Calculations on zircon-type ScVO4 in I41/amd (-3.6% uniaxial strain along [001]) with DFT (PBEsol) yield an E_onset (α = 10 μm⁻¹) of 3.626 eV, a 589 nm reflectivity of 19.16 %, a 589 nm refractive index of 2.557, an Im(ñ) at 589 nm of 0.000, a 193 nm refractive index of 2.576 and an Im(ñ) at 193 nm of 1.701.